Simulation summary

Crystal & Case & Theory & Nearest Si neighbour distance from the C solute [angstrom] & Atoms-in-molecules (AIM) charge of the C solute atom [e] & Voronoi volume of the C solute [Å³] \\
\hline
substitutional C at the Σ5 (210)[001] symmetric tilt grain boundary in diamond-structure Si & most stable site, charge 0, one solute atom per 0.99 nm² & r2SCAN & 1.97 & -2.54 & 13.0 \\